## In-Ga-Zn oxide (amorphous, 5:1:6 metal atomic ratio), O atom (bonded to 2 In and 2 Zn; 3.33 Å from the defect) (the lower in coupling of 2 such) at an O vacancy (charge +2; the missing O was bonded to 2 In and 2 Zn; nearest metals In at 2.2 Å, Zn at 2.5 Å, Zn at 2.5 Å, Zn at 2.9 Å and Zn at 3.2 Å)
r2SCAN results
remark: such values missed their lab check; a learned potential made the glass; includes a lasting rearrangement of the glass
quadrupole coupling C_Q of ¹⁷O: -2.41 MHz
field-gradient asymmetry η: 0.86

## gallium zinc oxide (amorphous, 1 Ga per 5 Zn), O atom (bonded to 1 Ga and 2 Zn; 2.79 Å from the defect) at an O vacancy (charge 0; the missing O was bonded to 4 Zn; nearest metals Zn at 1.5 Å, Zn at 1.8 Å, Zn at 1.9 Å, Zn at 2.5 Å and Zn at 3.3 Å)
HSE06 on r2SCAN geometries results
remark: such values missed their lab check; a learned potential made the glass
quadrupole coupling C_Q of ¹⁷O: 5.84 MHz

## indium gallium oxide (amorphous, 1 In per 1 Ga), O atom (bonded to 1 In and 2 Ga; 3.51 Å from the defect) at an O vacancy with one H 3.3 Å away (charge -1; as H on metal; the missing O was bonded to 1 In and 2 Ga; the metals nearest to the vacant site are In at 1.5 Å, Ga at 1.7 Å, Ga at 2.7 Å, Ga at 3.5 Å and In at 3.7 Å)
r2SCAN results
remark: such values missed their lab check; a learned potential made the glass; metals trap two of the electrons, and in HSE06 such forms are almost never as stable as charge +1
quadrupole coupling C_Q of ¹⁷O: 4.57 MHz
field-gradient asymmetry η: 0.62

## indium zinc oxide (amorphous, 5 In per 1 Zn), O atom (bonded to 4 In at 2.10 to 2.40 Å), defect-free, quenched sample 3
r2SCAN with semicore states results
remark: such values missed their lab check; a learned potential made the glass
quadrupole coupling C_Q of ¹⁷O: -2.36 MHz

## amorphous In-Ga-Zn oxide (In:Ga:Zn = 3:1:1), O atom (bonded to 2 In and 2 Zn; 2.81 Å from the defect) at an O vacancy (charge 0; the missing O was bonded to 2 In and 2 Zn; nearest metals Zn at 1.4 Å, Zn at 1.5 Å, In at 2.4 Å, In at 2.6 Å and Zn at 3.6 Å)
HSE06 on r2SCAN geometries results
remark: such values missed their lab check; a learned potential made the glass
quadrupole coupling C_Q of ¹⁷O: -3.16 MHz

## amorphous Ga-Zn oxide (Ga:Zn = 1:1), O atom (bonded to 1 Ga and 2 Zn; 3.23 Å from the defect) at an O vacancy holding one H (charge +1; as H on metal; the missing O was bonded to 2 Ga and 1 Zn; nearest metals Ga at 1.8 Å, Ga at 2.7 Å, Zn at 3.0 Å, Zn at 3.5 Å and Ga at 3.6 Å)
LAK on r2SCAN geometries results
remark: such values missed their lab check; a learned potential made the glass
quadrupole coupling C_Q of ¹⁷O: 4.55 MHz

## In-Ga-Zn oxide (amorphous, 3:2:1 metal atomic ratio), O atom (neighbours Ga at 1.86 Å (which has 4 O), Ga at 1.98 Å (5 O), In at 2.18 Å (6 O), In at 2.26 Å (5 O); 3.97 Å from the defect) at an O vacancy (charge 0; the missing O was bonded to 2 In and 1 Ga; nearest metals In at 1.7 Å, In at 1.9 Å, Ga at 2.6 Å, Ga at 3.1 Å and Ga at 3.4 Å)
r2SCAN results
remark: such values missed their lab check; a learned potential made the glass
quadrupole coupling C_Q of ¹⁷O: -2.05 MHz
field-gradient asymmetry η: 0.58

## indium zinc oxide (amorphous, 1 In per 2 Zn), O atom (bonded to 2 In and 2 Zn; 3.07 Å from the defect) at an O vacancy holding one H (charge -1; as H on metal; the missing O was bonded to 5 Zn; nearest metals Zn at 1.8 Å, Zn at 1.9 Å, Zn at 2.1 Å, Zn at 2.2 Å and Zn at 2.3 Å)
LAK on r2SCAN geometries results
remark: such values missed their lab check; a learned potential made the glass; it may ionize in a larger cell; metals trap two of the electrons, and in HSE06 such forms are almost never as stable as charge +1
quadrupole coupling C_Q of ¹⁷O: -2.31 MHz

## amorphous InGaZnO₄ with a low mass density of 4.75 g cm⁻³, O atom (bonded to 2 In and 2 Zn; 3.69 Å from the defect) at an O vacancy with one H 4.3 Å away (charge +1; as H on metal; the missing O was bonded to 2 In and 1 Ga; the metals nearest to the vacant site are Ga at 1.9 Å, In at 2.4 Å, In at 2.9 Å, Zn at 3.3 Å and Zn at 4.0 Å)
LAK on r2SCAN geometries results
remark: such values missed their lab check; a learned potential made the glass
quadrupole coupling C_Q of ¹⁷O: -2.39 MHz

## In-Ga-Zn oxide (amorphous, 1:2:1 metal atomic ratio), O atom (bonded to 1 Ga and 3 Zn at 1.88 to 2.11 Å), defect-free, quenched sample 6
r2SCAN with semicore states results
remark: such values missed their lab check; a learned potential made the glass
quadrupole coupling C_Q of ¹⁷O: 4.89 MHz

## amorphous In-Ga-Zn oxide (In:Ga:Zn = 1:1:2), O atom (bonded to 1 In and 2 Ga; 3.48 Å from the defect) at an O vacancy (charge 0; the missing O was bonded to 2 Ga and 1 Zn; nearest metals Zn at 1.5 Å, Ga at 1.8 Å, Ga at 2.1 Å, Zn at 3.1 Å and Zn at 3.3 Å)
r2SCAN results
remark: such values missed their lab check; a learned potential made the glass; includes a lasting rearrangement of the glass
quadrupole coupling C_Q of ¹⁷O: 5.48 MHz
field-gradient asymmetry η: 0.55

## amorphous In-Ga-Zn oxide (In:Ga:Zn = 4:1:1), O atom (bonded to 2 In and 1 Ga; 3.74 Å from the defect) at interstitial H (charge -1; as a hydroxyl; nearest metals In at 2.4 Å, Ga at 2.5 Å, In at 2.5 Å, In at 2.6 Å and Zn at 2.7 Å)
HSE06 on r2SCAN geometries results
remark: such values missed their lab check; a learned potential made the glass; it may ionize in a larger cell; metals trap two of the electrons, and in HSE06 such forms are almost never as stable as charge +1; includes a lasting rearrangement of the glass; the sign means little, as η is near 1
quadrupole coupling C_Q of ¹⁷O: -3.64 MHz

## indium zinc oxide (amorphous, 1 In per 3 Zn), O atom (bonded to 2 In and 1 Zn; to 3 In and 1 Zn without the defect; 2.91 Å from the defect) at an O vacancy holding two H (charge +2; as one H on metal and a hydroxyl; the missing O was bonded to 1 In and 3 Zn; nearest metals In at 1.9 Å, Zn at 2.2 Å, Zn at 2.2 Å, Zn at 2.3 Å and In at 3.3 Å)
HSE06 on r2SCAN geometries results
remark: such values missed their lab check; a learned potential made the glass
quadrupole coupling C_Q of ¹⁷O: -2.57 MHz

## In-Ga-Zn oxide (amorphous, 1:4:1 metal atomic ratio), O atom (bonded to 3 Ga at 1.85 to 1.91 Å), defect-free, quenched sample 6
r2SCAN with semicore states results
remark: such values missed their lab check; a learned potential made the glass
quadrupole coupling C_Q of ¹⁷O: 7.12 MHz

## In-Ga-Zn oxide (amorphous, 1:3:2 metal atomic ratio), O atom (neighbours Ga at 1.85 Å (which has 4 O), Ga at 1.89 Å (4 O), Ga at 1.98 Å (5 O), In at 2.49 Å (6 O); 2.43 Å from the defect) at an O vacancy (charge +2; the missing O was bonded to 1 In, 2 Ga and 1 Zn; nearest metals In at 2.0 Å, Ga at 2.3 Å, Zn at 2.4 Å, Ga at 2.4 Å and In at 2.7 Å)
r2SCAN results
remark: such values missed their lab check; a learned potential made the glass; includes a lasting rearrangement of the glass
quadrupole coupling C_Q of ¹⁷O: 3.72 MHz
field-gradient asymmetry η: 0.31

## In-Ga-Zn oxide (amorphous, 2:3:1 metal atomic ratio), O atom (bonded to 1 In and 2 Ga; 2.86 Å from the defect) at an O vacancy with one H 2.5 Å away (charge -1; as H on metal; the missing O was bonded to 2 In, 1 Ga and 1 Zn; the metals nearest to the vacant site are In at 1.6 Å, Ga at 1.7 Å, Zn at 2.3 Å, In at 2.6 Å and In at 3.5 Å)
LAK on r2SCAN geometries results
remark: such values missed their lab check; a learned potential made the glass; metals trap two of the electrons, and in HSE06 such forms are almost never as stable as charge +1
quadrupole coupling C_Q of ¹⁷O: 4.43 MHz

## indium zinc oxide (amorphous, 2 In per 1 Zn), O atom (bonded to 3 In and 1 Zn at 2.03 to 2.31 Å), defect-free, quenched sample 4
LAK on r2SCAN geometries results
remark: such values missed their lab check; a learned potential made the glass
quadrupole coupling C_Q of ¹⁷O: 2.54 MHz

## gallium zinc oxide (amorphous, 2 Ga per 1 Zn), O atom (bonded to 3 Ga; to 2 Ga and 1 Zn without the defect; 1.93 Å from the defect) at an O vacancy (charge 0; the missing O was bonded to 3 Ga; nearest metals Ga at 1.5 Å, Ga at 1.9 Å, Ga at 2.2 Å, Ga at 3.1 Å and Zn at 3.4 Å)
HSE06 on r2SCAN geometries results
remark: such values missed their lab check; a learned potential made the glass; includes a lasting rearrangement of the glass
quadrupole coupling C_Q of ¹⁷O: 5.60 MHz

## gallium zinc oxide (amorphous, 5 Ga per 1 Zn), O atom (bonded to 3 Ga; 2.72 Å from the defect) at an O vacancy holding two H (charge 0; as two H on metals; the missing O was bonded to 3 Ga; nearest metals Ga at 1.9 Å, Ga at 2.1 Å, Ga at 2.6 Å, Ga at 3.0 Å and Ga at 3.4 Å)
LAK on r2SCAN geometries results
remark: such values missed their lab check; a learned potential made the glass
quadrupole coupling C_Q of ¹⁷O: 6.07 MHz

## amorphous In-Ga oxide (In:Ga = 1:2), O atom (bonded to 1 In and 2 Ga; 2.40 Å from the defect) at an O vacancy with one H 4.3 Å away (charge +1; as H on metal; the missing O was bonded to 1 In and 2 Ga; the metals nearest to the vacant site are Ga at 1.9 Å, In at 2.0 Å, Ga at 2.3 Å, In at 2.9 Å and Ga at 3.5 Å)
LAK on r2SCAN geometries results
remark: such values missed their lab check; a learned potential made the glass
quadrupole coupling C_Q of ¹⁷O: 4.40 MHz

## indium gallium oxide (amorphous, 2 In per 1 Ga), O atom (bonded to 2 In and 1 Ga; to 3 In without the defect; 3.18 Å from the defect) at interstitial H (charge -1; as a hydroxyl; nearest metals In at 2.8 Å, In at 2.8 Å, In at 3.0 Å, In at 3.0 Å and In at 3.2 Å)
r2SCAN results
remark: such values missed their lab check; a learned potential made the glass; metals trap two of the electrons, and in HSE06 such forms are almost never as stable as charge +1; includes a lasting rearrangement of the glass
quadrupole coupling C_Q of ¹⁷O: 3.81 MHz
field-gradient asymmetry η: 0.10

## indium gallium oxide (amorphous, 3 In per 1 Ga), O atom (bonded to 4 In; 2.84 Å from the defect) at an O vacancy (charge +2; the missing O was bonded to 3 In and 1 Ga; nearest metals Ga at 2.0 Å, In at 2.3 Å, In at 2.7 Å, In at 2.8 Å and In at 3.1 Å)
r2SCAN results
remark: such values missed their lab check; a learned potential made the glass
quadrupole coupling C_Q of ¹⁷O: 2.90 MHz
field-gradient asymmetry η: 0.84

## indium gallium oxide (amorphous, 1 In per 5 Ga), O atom (bonded to 3 Ga at 1.82 to 2.00 Å), defect-free, quenched sample 4
r2SCAN with semicore states results
remark: such values missed their lab check; a learned potential made the glass
quadrupole coupling C_Q of ¹⁷O: 4.84 MHz

## amorphous Ga2O3, O atom (bonded to 3 Ga; 3.74 Å from the defect) at an O vacancy (charge 0; the missing O was bonded to 3 Ga; nearest metals Ga at 1.6 Å, Ga at 1.8 Å, Ga at 2.1 Å, Ga at 3.1 Å and Ga at 3.3 Å)
HSE06 on r2SCAN geometries results
remark: such values missed their lab check; a learned potential made the glass
quadrupole coupling C_Q of ¹⁷O: 6.11 MHz

## In-Ga-Zn oxide (amorphous, 2:1:3 metal atomic ratio), O atom (bonded to 2 In and 2 Zn; 3.35 Å from the defect) at an O vacancy (charge +2; the missing O was bonded to 3 In and 1 Zn; nearest metals In at 2.3 Å, In at 2.3 Å, In at 2.4 Å, Zn at 2.8 Å and Zn at 3.3 Å)
HSE06 on r2SCAN geometries results
remark: such values missed their lab check; a learned potential made the glass
quadrupole coupling C_Q of ¹⁷O: 3.01 MHz

## In-Ga-Zn oxide (amorphous, 1:3:6 metal atomic ratio), O atom (bonded to 2 Ga and 1 Zn; 3.46 Å from the defect) at an O vacancy holding one H (charge -1; as H on metal; the missing O was bonded to 1 Ga and 3 Zn; nearest metals Zn at 1.9 Å, Zn at 2.0 Å, Ga at 2.1 Å, Zn at 2.7 Å and Ga at 2.8 Å)
r2SCAN results
remark: such values missed their lab check; a learned potential made the glass; metals trap two of the electrons, and in HSE06 such forms are almost never as stable as charge +1
quadrupole coupling C_Q of ¹⁷O: 3.72 MHz
field-gradient asymmetry η: 0.67

## amorphous In-Zn oxide (In:Zn = 1:5), O atom (neighbours Zn at 1.90 Å (which has 3 O), Zn at 2.02 Å (4 O), Zn at 2.09 Å (4 O), In at 2.24 Å (5 O); 2.25 Å from the defect) at an O vacancy holding one H (charge +1; as H on metal; the missing O was bonded to 4 Zn; nearest metals Zn at 1.9 Å, Zn at 2.0 Å, Zn at 2.1 Å, Zn at 2.1 Å and Zn at 3.5 Å)
LAK on r2SCAN geometries results
remark: such values missed their lab check; a learned potential made the glass; the sign means little, as η is near 1
quadrupole coupling C_Q of ¹⁷O: 2.12 MHz
field-gradient asymmetry η: 0.92

## gallium zinc oxide (amorphous, 1 Ga per 2 Zn), O atom (bonded to 1 Ga and 3 Zn at 1.88 to 2.02 Å), defect-free, quenched sample 6
LAK on r2SCAN geometries results
remark: such values missed their lab check; a learned potential made the glass
quadrupole coupling C_Q of ¹⁷O: 2.10 MHz

## In-Ga-Zn oxide (amorphous, 4:2:3 metal atomic ratio), O atom (bonded to 3 In and 1 Zn; 3.56 Å from the defect) at an O vacancy with one H 2.7 Å away (charge -1; as H on metal; the missing O was bonded to 1 In, 1 Ga and 1 Zn; the metals nearest to the vacant site are Zn at 1.8 Å, In at 1.8 Å, In at 2.8 Å, In at 2.9 Å and Ga at 3.1 Å)
LAK on r2SCAN geometries results
remark: such values missed their lab check; a learned potential made the glass; metals trap two of the electrons, and in HSE06 such forms are almost never as stable as charge +1
quadrupole coupling C_Q of ¹⁷O: -2.81 MHz

## In₂O₃ (amorphous), O atom (bonded to 4 In; 3.41 Å from the defect) at an O vacancy (charge +2; the missing O was bonded to 4 In; nearest metals In at 2.3 Å, In at 2.5 Å, In at 2.5 Å, In at 2.7 Å and In at 3.7 Å)
r2SCAN results
remark: such values missed their lab check; a learned potential made the glass
quadrupole coupling C_Q of ¹⁷O: 1.93 MHz
field-gradient asymmetry η: 0.44

## In-Ga-Zn oxide (amorphous, 10:1:1 metal atomic ratio), O atom (bonded to 2 In and 1 Ga at 1.86 to 2.10 Å), defect-free, quenched sample 7
r2SCAN with semicore states results
remark: such values missed their lab check; a learned potential made the glass
quadrupole coupling C_Q of ¹⁷O: 5.41 MHz